DFT results

We ran rev-vdW-DF2 on 3R-WS2 in R3m and found that its electron effective mass m* is 0.56 m_0.